When the (110) surface of YCu7O12 (space group Im-3) (ending in half a plane of O over O) is calculated with DFT-r2SCAN, the work function is 5.91 eV.